Relaxed structures from a DFT study of Au at the coincidence interface of Cu(111) with Si-terminated 3C-SiC(111)

They can include metastable forms and reference structures, such as a clean host or a free molecule. Learned potentials proposed many of the starting structures, and made any amorphous part.

A periodic cell (AuC36Cu90Si36), relaxed in r2SCAN with the first 31 atoms held:
163
Lattice="8.8487 2.1895 0 -6.3205 6.5684 0 0 0 24.6907" pbc="T T T"
Si -6.311 6.565 21.035
Si -2.102 2.193 21.056
Si 0.854 2.906 21.062
Si 3.801 3.646 21.059
Si -4.214 4.379 21.062
Si -1.255 5.106 21.078
Si 1.691 5.828 21.056
Si -3.354 7.295 21.056
Si -0.404 8.031 21.062
C 4.23 1.941 21.624
C 2.111 4.128 21.624
C 5.064 4.869 21.624
C 1.278 1.195 21.674
C 7.186 2.686 21.674
C -0.829 3.401 21.689
C -2.945 5.589 21.689
C 0.008 6.327 21.689
C 2.941 7.057 21.674
Cu 1.317 2.078 23.549
Cu -1.25 2.238 23.498
Cu 6.401 2.279 23.549
Cu -0.014 4.308 23.487
Cu -2.566 4.429 23.487
Cu -3.741 6.535 23.498
Cu 1.226 6.544 23.498
Cu -6.311 6.565 23.499
Cu -1.185 6.579 23.487
Cu 3.686 6.581 23.549
Cu 3.895 2.175 23.578
Cu 2.481 4.3 23.578
Cu 5.029 4.463 23.578
Cu -0.005 1.448 0.896
Cu 2.56 1.453 0.903
Cu 5.103 1.452 0.898
Cu -1.276 3.647 0.871
Cu 1.259 3.614 0.897
Cu 3.805 3.642 0.913
Cu 6.324 3.659 0.905
Cu -5.04 5.85 0.896
Cu 0.021 5.81 0.872
Cu 2.532 5.816 0.905
Cu -2.5 5.85 0.871
Cu 5.054 5.862 0.898
Cu 1.29 8.01 0.899
Cu 0.007 2.908 2.95
Cu -1.245 5.1 2.94
Cu -2.497 7.288 2.949
Cu 1.283 0.722 2.955
Cu -2.514 2.918 2.953
Cu 2.547 2.905 2.96
Cu 5.083 2.908 2.962
Cu 7.603 2.909 2.96
Cu -3.77 5.11 2.95
Cu 1.281 5.091 2.952
Cu 3.812 5.102 2.961
Cu 0.03 7.28 2.954
Cu 2.551 7.288 2.959
Cu -1.243 2.18 5.014
Cu 1.283 2.174 5.005
Cu 3.826 2.174 5.005
Cu 6.351 2.172 5.017
Cu -2.502 4.37 5.013
Cu 0.018 4.366 5.012
Cu 2.554 4.359 5.006
Cu 5.086 4.369 5.007
Cu 1.293 6.544 5.016
Cu -6.293 6.553 5.012
Cu -3.76 6.553 5.004
Cu -1.234 6.555 5.017
Cu 3.82 6.551 5.01
Cu 2.569 1.417 7.035
Cu 1.272 3.634 7.047
Cu 3.853 3.643 7.045
Cu 0.026 1.436 7.059
Cu 5.099 1.447 7.085
Cu -1.242 3.633 7.086
Cu 6.355 3.636 7.073
Cu -5.021 5.81 7.052
Cu -2.488 5.819 7.082
Cu 0.027 5.819 7.085
Cu 2.561 5.806 7.069
Cu 5.088 5.825 7.079
Cu 1.3 8 7.061
Cu 1.279 0.661 9.102
Cu -0.027 2.879 9.149
Cu 7.617 2.885 9.106
Cu -3.744 5.104 9.139
Cu 1.273 5.106 9.149
Cu 0.062 7.267 9.141
Cu 2.575 7.264 9.103
Cu -2.513 2.911 9.155
Au 2.586 2.889 9.203
Cu 5.159 2.907 9.174
Cu -1.224 5.075 9.177
Cu 3.855 5.132 9.169
Cu -2.427 7.235 9.158
Cu 2.554 8.724 11.125
Cu -1.31 2.125 11.194
Cu 6.357 2.093 11.219
Cu 1.362 6.506 11.186
Cu -3.75 6.611 11.191
Cu 3.891 6.582 11.21
Cu 1.209 2.167 11.283
Cu 0.015 4.327 11.281
Cu -2.49 4.378 11.273
Cu -1.191 6.511 11.275
Cu 3.856 2.139 11.45
Cu 5.087 4.345 11.353
Cu 2.571 4.385 11.42
Si -1.26 5.109 13.435
Si 0.005 0.001 13.451
Si 2.94 0.739 13.459
Si 0.834 2.942 13.472
Si 3.804 3.655 13.489
Si -4.184 4.381 13.455
Si 6.748 4.369 13.453
Si 1.706 5.843 13.456
Si -0.427 8.009 13.458
C 1.259 1.227 14.116
C 4.216 1.943 14.125
C 7.163 2.665 14.108
C -0.849 3.41 14.121
C 2.113 4.141 14.128
C 5.071 4.868 14.124
C -2.937 5.606 14.115
C 0.011 6.315 14.113
C 2.97 7.058 14.109
Si 1.267 1.221 16.008
Si 4.218 1.946 16.022
Si 7.167 2.671 16.003
Si -0.841 3.407 16.013
Si 2.116 4.138 16.023
Si 5.067 4.865 16.02
Si -2.941 5.6 16.01
Si 0.009 6.321 16.009
Si 2.963 7.056 16.003
C -0.42 1.702 16.631
C 2.532 2.432 16.64
C 5.486 3.16 16.638
C -2.523 3.897 16.643
C 0.426 4.62 16.642
C 3.38 5.355 16.639
C -4.627 6.086 16.631
C -1.674 6.811 16.641
C 1.274 7.538 16.628
Si -0.416 1.702 18.523
Si 2.536 2.43 18.535
Si 5.487 3.162 18.534
Si -2.523 3.895 18.539
Si 0.428 4.618 18.539
Si 3.378 5.351 18.534
Si -4.626 6.081 18.523
Si -1.673 6.81 18.538
Si 1.272 7.539 18.522
C 3.8 3.647 19.147
C -6.313 6.567 19.143
C -2.094 2.191 19.153
C 0.847 2.91 19.156
C -4.211 4.384 19.156
C -1.256 5.107 19.171
C 1.689 5.84 19.153
C -3.363 7.291 19.153
C -0.405 8.027 19.155

A periodic cell (AuC36Cu90Si36), relaxed in r2SCAN with the first 31 atoms held:
163
Lattice="8.8487 2.1895 0 -6.3205 6.5684 0 0 0 24.6907" pbc="T T T"
Si -6.311 6.565 21.035
Si -2.102 2.193 21.056
Si 0.854 2.906 21.062
Si 3.801 3.646 21.059
Si -4.214 4.379 21.062
Si -1.255 5.106 21.078
Si 1.691 5.828 21.056
Si -3.354 7.295 21.056
Si -0.404 8.031 21.062
C 4.23 1.941 21.624
C 2.111 4.128 21.624
C 5.064 4.869 21.624
C 1.278 1.195 21.674
C 7.186 2.686 21.674
C -0.829 3.401 21.689
C -2.945 5.589 21.689
C 0.008 6.327 21.689
C 2.941 7.057 21.674
Cu 1.317 2.078 23.549
Cu -1.25 2.238 23.498
Cu 6.401 2.279 23.549
Cu -0.014 4.308 23.487
Cu -2.566 4.429 23.487
Cu -3.741 6.535 23.498
Cu 1.226 6.544 23.498
Cu -6.311 6.565 23.499
Cu -1.185 6.579 23.487
Cu 3.686 6.581 23.549
Cu 3.895 2.175 23.578
Cu 2.481 4.3 23.578
Cu 5.029 4.463 23.578
Cu -0.004 1.446 0.894
Cu 2.562 1.452 0.904
Cu 5.103 1.452 0.901
Cu -1.275 3.646 0.871
Cu 1.26 3.612 0.896
Cu 3.807 3.642 0.914
Cu 6.322 3.659 0.906
Cu -5.039 5.849 0.894
Cu 0.023 5.808 0.872
Cu 2.534 5.814 0.903
Cu -2.499 5.851 0.871
Cu 5.054 5.863 0.898
Cu 1.29 8.008 0.895
Cu 0.009 2.903 2.946
Cu -3.768 5.114 2.949
Cu -1.242 5.099 2.939
Cu 1.285 5.085 2.949
Cu 1.286 0.72 2.952
Cu -2.515 2.918 2.952
Cu 2.551 2.902 2.962
Cu 5.083 2.907 2.97
Cu 7.602 2.905 2.954
Cu 3.816 5.101 2.962
Cu -2.494 7.289 2.957
Cu 0.032 7.277 2.954
Cu 2.552 7.284 2.952
Cu -1.248 2.174 5.003
Cu 1.29 2.17 5.002
Cu 3.829 2.174 5.023
Cu 6.352 2.167 5.018
Cu -2.506 4.375 5.008
Cu 0.026 4.359 5.005
Cu 2.567 4.356 5.006
Cu 5.085 4.366 5.019
Cu -6.293 6.542 4.996
Cu 1.297 6.534 5.01
Cu -3.758 6.563 5.012
Cu -1.229 6.551 5.022
Cu 3.825 6.553 5.005
Cu 0.029 1.4 7.014
Cu -1.267 3.646 7.041
Cu 1.331 3.634 7.035
Cu -5.012 5.812 7.048
Cu 2.576 1.447 7.077
Cu 5.102 1.441 7.094
Cu 3.841 3.625 7.096
Cu 6.348 3.625 7.077
Cu -2.492 5.833 7.088
Cu 0.038 5.806 7.084
Cu 2.575 5.805 7.062
Cu 5.083 5.82 7.081
Cu 1.302 7.981 7.051
Cu 1.347 0.657 9.103
Cu 7.588 2.827 9.104
Cu -3.74 5.094 9.137
Cu 1.346 5.102 9.148
Cu 0.061 7.254 9.14
Cu 2.593 7.259 9.098
Cu -2.564 2.898 9.165
Au 0.032 2.878 9.156
Cu 2.636 2.883 9.19
Cu 5.102 2.894 9.182
Cu -1.243 5.13 9.18
Cu 3.828 5.077 9.167
Cu -2.454 7.29 9.166
Cu -6.274 6.534 11.121
Cu -1.305 2.103 11.24
Cu 6.36 2.083 11.217
Cu 1.383 6.505 11.185
Cu -3.732 6.592 11.195
Cu 3.907 6.565 11.196
Cu 1.305 2.163 11.302
Cu -2.473 4.371 11.276
Cu 0.042 4.356 11.348
Cu 2.594 4.357 11.348
Cu -1.187 6.523 11.28
Cu 3.844 2.154 11.38
Cu 5.093 4.336 11.35
Si 0 0.007 13.449
Si -1.255 5.108 13.441
Si 2.937 0.742 13.456
Si 0.841 2.947 13.478
Si 3.799 3.654 13.478
Si -4.189 4.383 13.451
Si 6.748 4.368 13.466
Si 1.7 5.844 13.454
Si -0.429 8.009 13.459
C 1.258 1.229 14.117
C 4.212 1.946 14.118
C 7.16 2.664 14.115
C -0.848 3.409 14.128
C 2.116 4.147 14.13
C 5.067 4.869 14.119
C -2.939 5.607 14.111
C 0.009 6.318 14.121
C 2.967 7.061 14.104
Si 1.266 1.222 16.009
Si 4.216 1.947 16.018
Si 7.166 2.67 16.006
Si -0.84 3.407 16.018
Si 2.116 4.141 16.024
Si 5.064 4.865 16.018
Si -2.942 5.6 16.008
Si 0.008 6.323 16.012
Si 2.961 7.057 16.001
C -0.42 1.701 16.634
C 2.532 2.434 16.64
C 5.484 3.161 16.638
C -2.524 3.898 16.642
C 0.427 4.621 16.645
C 3.38 5.357 16.64
C -4.628 6.086 16.63
C -1.677 6.812 16.64
C 1.274 7.539 16.631
Si -0.416 1.702 18.525
Si 2.536 2.43 18.535
Si 5.485 3.163 18.533
Si -2.523 3.895 18.539
Si 0.427 4.618 18.54
Si 3.378 5.353 18.534
Si -4.627 6.082 18.523
Si -1.675 6.811 18.538
Si 1.272 7.539 18.523
C 3.8 3.648 19.147
C -6.313 6.567 19.144
C -2.095 2.191 19.153
C 0.847 2.91 19.156
C -4.211 4.385 19.157
C -1.257 5.108 19.171
C 1.689 5.841 19.154
C -3.364 7.291 19.153
C -0.406 8.028 19.155

A slab (AuC36Cu91Si36, net moment 5.5 μB), relaxed in r2SCAN with the first 31 atoms held:
164
Lattice="8.8487 2.1895 0 -6.3205 6.5684 0 0 0 35.41" pbc="T T F"
Si -2.102 2.193 14.074
Si 0.854 2.906 14.081
Si 3.801 3.646 14.077
Si -4.214 4.379 14.081
Si -1.255 5.105 14.096
Si 1.691 5.828 14.074
Si -6.311 6.565 14.053
Si -3.354 7.295 14.074
Si -0.404 8.031 14.081
C 4.23 1.941 14.643
C 2.111 4.127 14.643
C 5.064 4.869 14.643
C 1.278 1.195 14.693
C 7.186 2.686 14.693
C -0.829 3.401 14.708
C -2.944 5.589 14.708
C 0.008 6.327 14.708
C 2.941 7.057 14.693
Cu -1.25 2.238 16.516
Cu -0.014 4.308 16.505
Cu -2.566 4.429 16.505
Cu -3.741 6.535 16.516
Cu 1.226 6.544 16.516
Cu -6.311 6.565 16.517
Cu -1.185 6.579 16.505
Cu 1.317 2.078 16.568
Cu 3.895 2.175 16.596
Cu 6.401 2.278 16.568
Cu 2.481 4.3 16.596
Cu 5.029 4.463 16.596
Cu 3.686 6.581 16.568
Au 1.254 7.517 4.617
Si 0.839 2.918 6.467
Si 3.811 3.654 6.466
Si 6.751 4.367 6.524
Si -1.249 5.11 6.523
Si 1.678 5.889 6.501
Si 4.637 6.565 6.524
Si -3.358 7.281 6.467
Si -0.357 8.004 6.501
Si 2.496 8.713 6.493
C 1.258 1.197 7.046
C 4.244 1.936 7.05
C -0.834 3.401 7.114
C 2.111 4.151 7.05
C 5.065 4.861 7.12
C -2.94 5.591 7.114
C 7.17 2.679 7.167
C 0.001 6.312 7.176
C 2.967 7.047 7.167
Si 1.267 1.206 8.987
Si 4.233 1.939 8.992
Si 7.172 2.673 9.046
Si -0.833 3.401 9.024
Si 2.114 4.14 8.992
Si 5.064 4.861 9.026
Si -2.94 5.593 9.024
Si 2.96 7.05 9.046
Si 0.008 6.318 9.054
C -0.406 1.7 9.639
C 2.537 2.427 9.596
C 5.483 3.157 9.645
C -2.519 3.89 9.646
C 0.434 4.612 9.65
C 3.377 5.343 9.645
C -4.624 6.084 9.639
C -1.68 6.811 9.65
C 1.274 7.537 9.662
Si -0.408 1.7 11.54
Si 2.539 2.427 11.528
Si 5.484 3.159 11.548
Si 3.376 5.345 11.548
Si -4.624 6.081 11.54
Si -2.52 3.891 11.552
Si 0.432 4.613 11.554
Si -1.676 6.811 11.554
Si 1.272 7.538 11.551
C -2.092 2.187 12.161
C 0.854 2.907 12.164
C 3.798 3.643 12.154
C -4.21 4.381 12.164
C -1.254 5.106 12.179
C 1.69 5.837 12.168
C -6.31 6.566 12.159
C -3.364 7.293 12.161
C -0.407 8.026 12.171
Cu -0.008 1.45 18.612
Cu 2.555 1.457 18.62
Cu 5.098 1.454 18.613
Cu -1.278 3.648 18.587
Cu 1.256 3.617 18.613
Cu 3.802 3.644 18.629
Cu 6.32 3.659 18.621
Cu 0.018 5.812 18.586
Cu 2.531 5.816 18.62
Cu -5.043 5.852 18.612
Cu -2.505 5.853 18.586
Cu 5.051 5.863 18.613
Cu 1.287 8.01 18.612
Cu 1.27 0.724 20.68
Cu -2.525 2.916 20.675
Cu -0.004 2.907 20.672
Cu 2.533 2.909 20.686
Cu 5.068 2.908 20.688
Cu 7.591 2.907 20.68
Cu -3.783 5.111 20.673
Cu -1.257 5.101 20.66
Cu 1.268 5.093 20.674
Cu 3.801 5.103 20.688
Cu -2.513 7.291 20.674
Cu 0.017 7.282 20.672
Cu 2.539 7.289 20.681
Cu -1.264 2.176 22.739
Cu 1.263 2.176 22.741
Cu 3.796 2.176 22.74
Cu 6.327 2.172 22.741
Cu -2.524 4.369 22.735
Cu 0 4.364 22.735
Cu 2.53 4.366 22.74
Cu 5.061 4.367 22.74
Cu -3.786 6.558 22.739
Cu -1.258 6.554 22.735
Cu 1.269 6.551 22.739
Cu 3.798 6.558 22.741
Cu 2.532 8.743 22.744
Cu -0.002 1.447 24.804
Cu 2.527 1.448 24.803
Cu 5.056 1.446 24.804
Cu -1.266 3.637 24.802
Cu 1.263 3.637 24.803
Cu 3.792 3.636 24.803
Cu 6.32 3.635 24.804
Cu -5.055 5.827 24.805
Cu -2.527 5.827 24.803
Cu 0.001 5.825 24.804
Cu 2.529 5.826 24.805
Cu 5.056 5.826 24.803
Cu 1.264 8.013 24.806
Cu 1.259 0.712 26.86
Cu -2.532 2.899 26.86
Cu -0.005 2.9 26.86
Cu 2.524 2.9 26.861
Cu 5.052 2.899 26.861
Cu 7.579 2.898 26.86
Cu -3.795 5.09 26.86
Cu -1.268 5.088 26.861
Cu 1.261 5.089 26.861
Cu 3.789 5.089 26.861
Cu -2.532 7.278 26.86
Cu -0.004 7.277 26.861
Cu 2.527 7.279 26.861
Cu -1.268 2.168 28.902
Cu 1.26 2.169 28.901
Cu 3.788 2.168 28.903
Cu 6.316 2.167 28.903
Cu -2.532 4.357 28.903
Cu -0.003 4.358 28.903
Cu 2.525 4.358 28.903
Cu 5.053 4.357 28.903
Cu -3.797 6.547 28.901
Cu -1.268 6.547 28.903
Cu 1.261 6.547 28.903
Cu 3.789 6.547 28.903
Cu 2.523 8.737 28.901

A slab (AuC36Cu91Si36, net moment 7.4 μB), relaxed in r2SCAN with the first 31 atoms held:
164
Lattice="8.8487 2.1895 0 -6.3205 6.5684 0 0 0 35.41" pbc="T T F"
Si -2.102 2.193 14.074
Si 0.854 2.906 14.081
Si 3.801 3.646 14.077
Si -4.214 4.379 14.081
Si -1.255 5.105 14.096
Si 1.691 5.828 14.074
Si -6.311 6.565 14.053
Si -3.354 7.295 14.074
Si -0.404 8.031 14.081
C 4.23 1.941 14.643
C 2.111 4.127 14.643
C 5.064 4.869 14.643
C 1.278 1.195 14.693
C 7.186 2.686 14.693
C -0.829 3.401 14.708
C -2.944 5.589 14.708
C 0.008 6.327 14.708
C 2.941 7.057 14.693
Cu -1.25 2.238 16.516
Cu -0.014 4.308 16.505
Cu -2.566 4.429 16.505
Cu -3.741 6.535 16.516
Cu 1.226 6.544 16.516
Cu -6.311 6.565 16.517
Cu -1.185 6.579 16.505
Cu 1.317 2.078 16.568
Cu 3.895 2.175 16.596
Cu 6.401 2.278 16.568
Cu 2.481 4.3 16.596
Cu 5.029 4.463 16.596
Cu 3.686 6.581 16.568
Au 2.103 4.13 4.616
Si -2.098 2.182 6.479
Si 0.906 2.97 6.533
Si 3.726 3.666 6.535
Si -4.199 4.379 6.47
Si -1.262 5.106 6.47
Si 1.712 5.758 6.533
Si -6.316 6.565 6.476
Si -3.36 7.288 6.47
Si -0.41 8.026 6.479
C 1.274 1.226 7.073
C 4.215 1.953 7.079
C 7.171 2.672 7.099
C -0.821 3.403 7.078
C 5.052 4.856 7.079
C -2.94 5.592 7.103
C 0.02 6.312 7.078
C 2.952 7.038 7.073
C 2.115 4.131 7.328
Si 1.275 1.218 9.004
Si 4.218 1.946 9.011
Si 7.172 2.672 9.005
Si -0.829 3.405 9.009
Si 5.059 4.862 9.011
Si -2.94 5.592 9.005
Si 0.013 6.315 9.009
Si 2.957 7.045 9.004
Si 2.115 4.131 9.139
C -0.411 1.699 9.624
C 5.487 3.159 9.629
C -2.519 3.889 9.627
C -4.629 6.079 9.617
C -1.674 6.808 9.626
C 1.274 7.537 9.624
C 2.54 2.41 9.674
C 0.412 4.622 9.679
C 3.391 5.362 9.674
Si -0.411 1.701 11.532
Si 5.486 3.161 11.54
Si -2.521 3.891 11.544
Si -4.626 6.078 11.53
Si -1.673 6.809 11.544
Si 1.272 7.537 11.532
Si 2.541 2.417 11.562
Si 0.418 4.619 11.568
Si 3.386 5.356 11.562
C -6.311 6.565 12.149
C -2.092 2.188 12.157
C 0.849 2.908 12.17
C 3.802 3.645 12.16
C -4.204 4.386 12.17
C -1.262 5.107 12.185
C 1.689 5.84 12.167
C -3.361 7.281 12.167
C -0.406 8.026 12.16
Cu -0.008 1.449 18.612
Cu 2.555 1.457 18.62
Cu 5.098 1.454 18.613
Cu -1.278 3.648 18.587
Cu 1.256 3.617 18.613
Cu 3.802 3.644 18.629
Cu 6.32 3.659 18.621
Cu 0.018 5.812 18.586
Cu 2.531 5.816 18.62
Cu -5.043 5.852 18.612
Cu -2.505 5.853 18.586
Cu 5.051 5.862 18.614
Cu 1.287 8.01 18.612
Cu 1.27 0.723 20.68
Cu -2.525 2.916 20.675
Cu -0.004 2.906 20.672
Cu 2.532 2.909 20.686
Cu 5.067 2.908 20.688
Cu 7.591 2.907 20.68
Cu -3.783 5.111 20.673
Cu -1.258 5.1 20.66
Cu 1.268 5.092 20.674
Cu 3.8 5.102 20.688
Cu -2.513 7.29 20.674
Cu 0.016 7.281 20.672
Cu 2.539 7.288 20.681
Cu -1.265 2.176 22.739
Cu 1.262 2.175 22.741
Cu 3.796 2.175 22.74
Cu 6.327 2.172 22.741
Cu -2.525 4.369 22.735
Cu -0.001 4.364 22.735
Cu 2.53 4.366 22.74
Cu 5.061 4.366 22.74
Cu -3.786 6.557 22.739
Cu -1.258 6.553 22.735
Cu 1.268 6.551 22.739
Cu 3.798 6.558 22.741
Cu 2.532 8.743 22.744
Cu -0.002 1.447 24.804
Cu 2.527 1.447 24.803
Cu 5.056 1.446 24.805
Cu -1.266 3.636 24.802
Cu 1.263 3.636 24.803
Cu 3.792 3.636 24.803
Cu 6.319 3.634 24.804
Cu -5.055 5.827 24.805
Cu -2.527 5.826 24.803
Cu 0 5.824 24.804
Cu 2.529 5.826 24.805
Cu 5.056 5.826 24.803
Cu 1.264 8.013 24.806
Cu 1.259 0.711 26.86
Cu -2.532 2.899 26.86
Cu -0.005 2.9 26.86
Cu 2.524 2.899 26.861
Cu 5.052 2.898 26.861
Cu 7.579 2.898 26.86
Cu -3.795 5.089 26.86
Cu -1.268 5.088 26.861
Cu 1.261 5.088 26.862
Cu 3.789 5.088 26.861
Cu -2.532 7.277 26.861
Cu -0.004 7.276 26.862
Cu 2.526 7.278 26.861
Cu -1.268 2.167 28.902
Cu 1.259 2.169 28.901
Cu 3.788 2.167 28.903
Cu 6.316 2.166 28.903
Cu -2.532 4.357 28.903
Cu -0.003 4.357 28.903
Cu 2.525 4.357 28.904
Cu 5.053 4.356 28.904
Cu -3.797 6.547 28.901
Cu -1.268 6.546 28.903
Cu 1.261 6.547 28.903
Cu 3.789 6.546 28.903
Cu 2.523 8.736 28.902

A slab (AuC36Cu90Si36, net moment 6.5 μB), relaxed in r2SCAN with the first 31 atoms held:
163
Lattice="8.8487 2.1895 0 -6.3205 6.5684 0 0 0 35.41" pbc="T T F"
Si -2.102 2.193 14.074
Si 0.854 2.906 14.081
Si 3.801 3.646 14.077
Si -4.214 4.379 14.081
Si -1.255 5.105 14.096
Si 1.691 5.828 14.074
Si -6.311 6.565 14.053
Si -3.354 7.295 14.074
Si -0.404 8.031 14.081
C 4.23 1.941 14.643
C 2.111 4.127 14.643
C 5.064 4.869 14.643
C 1.278 1.195 14.693
C 7.186 2.686 14.693
C -0.829 3.401 14.708
C -2.944 5.589 14.708
C 0.008 6.327 14.708
C 2.941 7.057 14.693
Cu -1.25 2.238 16.516
Cu -0.014 4.308 16.505
Cu -2.566 4.429 16.505
Cu -3.741 6.535 16.516
Cu 1.226 6.544 16.516
Cu -6.311 6.565 16.517
Cu -1.185 6.579 16.505
Cu 1.317 2.078 16.568
Cu 3.895 2.175 16.596
Cu 6.401 2.278 16.568
Cu 2.481 4.3 16.596
Cu 5.029 4.463 16.596
Cu 3.686 6.581 16.568
Si -2.099 2.188 6.505
Si 0.851 2.918 6.506
Si 3.801 3.646 6.503
Si -4.203 4.375 6.506
Si -1.255 5.106 6.501
Si 1.693 5.834 6.506
Si -6.312 6.565 6.502
Si -3.36 7.295 6.505
Si -0.414 8.023 6.505
C 1.273 1.214 7.109
C 4.223 1.943 7.118
C 7.172 2.673 7.11
C -0.835 3.403 7.114
C 2.116 4.132 7.118
C 5.065 4.863 7.118
C -2.94 5.593 7.114
C 0.009 6.321 7.114
C 2.959 7.052 7.11
Si 1.273 1.214 9.018
Si 4.223 1.943 9.024
Si 7.171 2.673 9.018
Si -0.835 3.403 9.023
Si 2.115 4.132 9.024
Si 5.065 4.863 9.024
Si -2.94 5.593 9.023
Si 0.009 6.321 9.023
Si 2.959 7.051 9.018
C -0.413 1.699 9.637
C 2.536 2.428 9.643
C 5.489 3.16 9.643
C -2.519 3.891 9.647
C 0.429 4.618 9.647
C 3.378 5.351 9.643
C -4.627 6.079 9.636
C -1.675 6.808 9.647
C 1.273 7.539 9.637
Si -0.412 1.701 11.539
Si 2.538 2.428 11.547
Si 5.488 3.161 11.547
Si 3.378 5.349 11.547
Si -4.625 6.078 11.538
Si 1.272 7.538 11.539
Si -2.521 3.892 11.553
Si 0.429 4.616 11.553
Si -1.673 6.809 11.553
C -2.092 2.188 12.164
C 0.85 2.909 12.166
C 3.801 3.646 12.157
C -4.21 4.381 12.166
C -1.255 5.106 12.182
C 1.69 5.839 12.164
C -6.311 6.565 12.155
C -3.363 7.289 12.164
C -0.405 8.027 12.167
Cu -0.008 1.449 18.612
Cu 2.555 1.457 18.62
Cu 5.098 1.453 18.613
Cu -1.278 3.648 18.586
Cu 1.256 3.617 18.613
Cu 3.802 3.644 18.629
Cu 6.32 3.659 18.621
Cu 0.018 5.812 18.586
Cu 2.531 5.817 18.621
Cu -5.043 5.852 18.612
Cu -2.505 5.853 18.586
Cu 5.051 5.862 18.613
Cu 1.288 8.01 18.613
Cu 1.269 0.723 20.681
Cu -2.525 2.915 20.675
Cu -0.004 2.907 20.672
Cu 2.532 2.908 20.686
Cu 5.067 2.907 20.687
Cu 7.591 2.907 20.681
Cu -3.783 5.111 20.672
Cu -1.258 5.1 20.658
Cu 1.268 5.093 20.674
Cu 3.801 5.103 20.688
Cu -2.514 7.29 20.673
Cu 0.016 7.281 20.672
Cu 2.539 7.288 20.682
Cu -1.264 2.175 22.74
Cu 1.262 2.175 22.742
Cu 3.795 2.175 22.738
Cu 6.326 2.171 22.742
Cu -2.525 4.368 22.733
Cu -0.001 4.364 22.733
Cu 2.53 4.366 22.738
Cu 5.061 4.365 22.739
Cu -3.788 6.557 22.739
Cu -1.259 6.553 22.733
Cu 1.268 6.552 22.739
Cu 3.798 6.558 22.741
Cu 2.532 8.743 22.747
Cu -0.003 1.446 24.809
Cu 2.527 1.447 24.802
Cu 5.055 1.444 24.803
Cu -1.266 3.636 24.8
Cu 1.262 3.637 24.801
Cu 3.791 3.636 24.801
Cu 6.319 3.634 24.802
Cu -5.056 5.826 24.81
Cu -2.528 5.825 24.801
Cu -0.001 5.824 24.802
Cu 2.528 5.825 24.803
Cu 5.057 5.825 24.801
Cu 1.264 8.013 24.811
Cu 1.268 0.717 26.86
Cu -2.533 2.899 26.859
Cu -0.007 2.9 26.861
Cu 2.522 2.9 26.855
Cu 5.051 2.895 26.856
Cu 7.568 2.902 26.861
Cu -3.793 5.089 26.861
Cu -1.268 5.087 26.856
Cu 1.26 5.087 26.86
Cu 3.791 5.088 26.856
Cu -2.532 7.276 26.859
Cu -0.005 7.274 26.862
Cu 2.526 7.266 26.861
Cu -1.296 2.21 28.922
Cu 1.283 2.214 28.921
Cu 3.785 2.172 28.9
Cu 6.263 2.163 28.922
Cu -2.529 4.36 28.902
Cu -0.009 4.358 28.902
Cu 2.53 4.356 28.9
Cu 5.049 4.351 28.9
Cu -3.746 6.547 28.922
Cu -1.268 6.54 28.902
Cu 1.236 6.5 28.924
Cu 3.817 6.501 28.921
Au 2.523 8.735 29.125
